Computed values

Within LDA, Ga2SeS(110) surface in Pmn21, #31 (slab thickness = 10.4 Å) is found to have an E_vac − E_CBM of 4.25 eV.